First-principles data

| Compound | Symmetry | System | Theory | Remark | Result |
|---|---|---|---|---|---|
| OH-terminated α-cristobalite SiO$_2$(101) with 4.9 single Si-OH groups per nm² | - | band of the rock of CH3 bonded to C (2 modes per cell) at the reacting site after the step O-H* + Ru(EtCp)(dmpd) → O-Ru(EtCp)* + Hdmpd (dmpd = 2,4-dimethylpentadienyl), 1.6 nm² per periodic cell | DFT-PBEsol | such values missed their lab check in r2SCAN+rVV10; the product may have lower forms | intensity-weighted mean harmonic frequency 1047 1/cm |
| In$_2$O$_3$ in the amorphous state | - | In atom (bonded to 5 O; 3.51 Å from the defect) at interstitial H (charge -1; as H on metal; nearest metals In at 1.8 Å, In at 2.2 Å, In at 2.8 Å, In at 3.4 Å and In at 3.5 Å) | LAK on r2SCAN geometries | such values missed their lab check, which had only other elements; a learned potential made the glass; usually not the lowest form at this charge; the sign means little, as η is near 1 | ¹¹⁵In NMR quadrupolar coupling parameter C_Q 305 MHz |
| gas-phase reaction MoOF4 + Si(OH)(OSiH3)3 → MoO(OH)F3 + SiF(OSiH3)3 | - | second reactant: a molecular model of a lone silanol; surface modeled: silica | PBE0-D3(BJ)//ωB97X-D3(BJ) | not checked against measurements | Δ‡H at 298 K (singlet PES, referenced to separated reactants) 13.7 kJ/mol |
| Se on the Mo sublattice in 2D Janus MoSSe (2H, free-standing monolayer) | - | - | rev-vdW-DF2 | - | stable defect charge q (E$_F$ = midgap) 0.00 e |
| wurtzite AlN doped with 16.7% In on the cation sites | - | (0001)-oriented film at -1% epitaxial strain, biaxial, one Al$_{40}$In$_8$N$_{48}$ special quasirandom structure, uniform switching through the hexagonal layered (h-BN-type) phase | r2SCAN+rVV10 | this method missed its lab check; real films switch at far lower fields | intrinsic switching field from the maximum slope of the energy path, forward 46.1 MV/cm; intrinsic coercive field from the maximum slope of the switching path, backward 45.8 MV/cm |
| an O vacancy with added N near the interface of amorphous HfO2 on amorphous In3GaZn2O8 | - | 6.4 Å into the amorphous In3GaZn2O8 from interface 1 | HISS | one site in one model; a metastable level in HSE06; includes a wider rearrangement of the stack; the same calculation in HSE06 missed its lab check | E$_t$ − E$_v$ (+1/0), a-In$_3$GaZn$_2$O$_8$ 1.91 eV |
| aqueous oxidation of the Si-Si bond of SiF-Si under the dimer of a nine-atom cage cut from Si(100) and capped with H (a cluster model of silicon) by peracetic acid | - | 3 additional explicit water molecules, 1 M etchant, stepwise oxidation | ωB97M-V/SMD//B3LYP-D4 | this method missed its lab check | gas-phase electronic component of the free-energy barrier at 25 °C 65.6 kJ/mol; implicit-solvent correction to the activation free energy at 25 °C -46.7 kJ/mol; ΔZPE term of the free-energy barrier ΔG‡ at 25 °C -0.1 kJ/mol; ΔH$_{therm}$ contribution to ΔG‡(25 °C) 1.2 kJ/mol; entropic component of the activation free energy (−TΔS, 25 °C) 54.1 kJ/mol |
| single rhodium adatom on rhodium (111) with palladium on a quarter of the top-layer lattice sites | - | - | transition-state theory on r2SCAN+rVV10 with PBEsol's prefactor | not checked against measurements; functionals disagree on its spin; the slab's magnetism may be an artefact; the added element's arrangement is assumed | adatom hop rate per path along the easy diffusion direction at 25 °C 5600 s⁻¹; adatom hop rate per path along the easy diffusion direction at 100 °C 300000 s⁻¹; adatom hop rate per path along the easy diffusion direction at 250 °C 2.9e+07 s⁻¹; adatom hop rate per path along the easy diffusion direction at 400 °C 3.6e+08 s⁻¹ |
| bare copper(110) | - | reaction aniline → C6H6N* + H* (by C-H scission), in-plane cell area 1.08 nm² | rev-vdW-DF2//r2SCAN+rVV10 | r2SCAN+rVV10 missed its lab check on barriers | activation barrier relative to the adsorbed state 1.30 eV; transition-state energy referenced to the reactants at infinite separation 0.07 eV |
| F at the Σ7 (321)[-111] symmetric tilt grain boundary in bcc Mo | - | most stable site, one solute atom per 0.93 nm² | DFT (r2SCAN) | - | closest F-Mo separation at the solute atom 2.15 Å; q$_{Bader}$ of the F solute -0.82 e; F solute Voronoi volume 13.3 Å3 |
| the reaction SiClI2* → SiClI* + I* on Ni/Si-terminated NiSi(111) | - | - | harmonic transition-state theory on RPBE//rev-vdW-DF2 | the surface itself rearranges; a bond is so stretched that an adsorbate may be little more than its pieces | log10 of the reverse rate constant in s⁻¹ at 300 °C, per site at unit coverages 5.3 |
| non-crystalline Ga-Zn oxide of metal composition Ga:Zn = 1:5 | - | Ga atom (neighbours O at 1.84, 1.90 and 1.92 Å; H at 1.57 Å; nearest metal Zn at 2.81 Å; 1.57 Å from the defect) at an O vacancy holding one H (charge 0; as H on metal; the missing O was bonded to 1 Ga and 2 Zn; nearest metals Ga at 1.6 Å, Zn at 2.1 Å, Zn at 2.9 Å, Zn at 3.1 Å and Zn at 3.5 Å) | DFT (r2SCAN) | not checked against measurements; a learned potential made the glass; this method's Ga and In couplings were 30 to 70% too small in two measured radicals; the isotropic part lacks core polarization; this form is never the stable one in HSE06 | isotropic hyperfine parameter for ⁶⁹Ga 17.0 MHz; smallest-magnitude principal component of the ⁶⁹Ga HFC tensor 13.5 MHz; intermediate-magnitude principal value of the ⁶⁹Ga hyperfine tensor 13.8 MHz; principal value of A(⁶⁹Ga) with the largest magnitude 23.8 MHz |
| N$_2$(a) → 2 N(a) on IrSi(011) (Si termination, b < a < c) | - | - | RPBE//rev-vdW-DF2 | not checked against measurements | reaction energy with each species adsorbed separately 2.19 eV |
| monoclinic HfO2 | P21/c | interstitial B, net spin 1 μB at charge -2 and 0 μB at charge -3, in a metastable form at charge -3 | HISS | one charge is never the lowest (negative U); the host also self-traps holes; such values missed their lab check | emission bandwidth at 0 K for hole capture by a center of charge -3 0.50 eV |
| the gas-phase dissociative ionization e⁻ + In(iPr)2 → In(iPr) + iPr⁺ + 2 e⁻ | - | - | ωB97M-V//ωB97X-D3(BJ) | not checked against measurements | minimum energy thermochemically required for the reaction at 0 K 8.01 eV |
| reaction Ir(cyclo[CH2CHCHCHCHCH])(EtCp)* → Ir(EtCp)* + cyclo[CH2CHCHCHCHCH]* on Ir(211) | - | - | optB88-vdW//rev-vdW-DF2 | this method puts whole depositions too far uphill | reaction energy with each species adsorbed separately -0.74 eV |